DFT results

PbMnTi in P6₃/mmc, #194 by r²SCAN (remark: doubtful) -> lowest zone-centre optic mode frequency (negative when imaginary) 42.26 1/cm
Ga₄BNP₄ in Cm, #8 by PET-OMAD-S (machine-learned potential) -> bulk modulus B_0 103 GPa
Ge4SSeTe2 in R-3m by LDA -> polycrystalline shear modulus in the Voigt-Reuss-Hill approximation 49.63 GPa, polycrystalline Young's modulus (Hill) 118.4 GPa, elastic constant C11 127.2 GPa, elastic constant C12 27.08 GPa, elastic constant C13 41.32 GPa, elastic constant C33 104.9 GPa
Sc₂S₃ (scandium sesquisulfide) in C2/m, #12, -2.25% uniaxial strain along [010] by GGA-PBEsol (remark: doubtful) -> average electronic part of the relative permittivity 8.627, zero-frequency electronic refractive index (directional average) 2.937
W₃Ta₂HfC₆ in P4mm, #99 by HSE06 -> calculated energy band gap 0.00 eV
InZn₂ in Cmcm, #63 by HSE12 (remark: doubtful: the cell is unstable against strain in DFT) -> polycrystalline shear modulus in the Voigt-Reuss-Hill approximation 19.90 GPa, polycrystalline Young's modulus (Hill) 53.65 GPa, isotropic Poisson ratio (VRH) 0.348, longitudinal acoustic velocity (polycrystalline average) 3.426 km/s, transverse elastic wave velocity in the polycrystal 1.655 km/s, θ_D from the mean sound velocity 208.6 K
BaSnF₆ (barium hexafluorostannate) in R3̄m, #166 by r²SCAN -> static dielectric constant ε_0 8.4
IrLiRb₂I₆ in P3̄m1, #164, at 1 GPa by HSE06 -> calculated energy band gap 2.55 eV
Al₄Sc₅La in P4/mmm, #123 by GGA-PBEsol -> bulk modulus B_0 64 GPa
AuCuBa₂O₄ in P4/mmm, #123, -3% biaxial strain in the (100) plane, other dimensions held by GGA-PBEsol (remark: without LO-TO splitting) -> ω_max(Γ) 684 1/cm
Cd₄ZnS₂Se₃ in R3m, #160, +2% biaxial strain in the (0001) plane by DD-r2SCANH -> calculated direct gap E_g,dir 1.962 eV
MoWTi₂S₂Se₆ in Pmm2, #25, +2% biaxial strain in the (010) plane by LDA -> calculated energy band gap 0.00 eV
Li2HfCl6 in R-3, -3% uniaxial strain along [11-20] by r2SCAN+D3(BJ) -> atomic volume 21.9 Å³ per atom
AlMg₃Ba₂ in R3̄m, #166 by r²SCAN -> density of states within about 0.2 eV of the Fermi energy 0.816 states/eV per atom, Drude ħω_p (rms average over x, y and z) 3.337 eV, free-carrier plasma energy in the ab plane 3.140 eV, free-carrier plasma energy in the c direction 3.700 eV, bulk resistivity × MFP, directional mean 18.85 10⁻¹⁶ Ω m², ρ_0λ within the basal plane 21.48 10⁻¹⁶ Ω m²
LuGe2TaO8 in I-4 by GGA-PBEsol -> enthalpy of formation -2.48 eV per atom
HfBaP₂O₈ in C2/m, #12, -0.75% uniaxial strain along [001] by PET-OMat-S (machine-learned potential) -> E_strained − E_unstrained 0.246 meV/atom, uniaxial stress σ (positive in tension) -0.635 GPa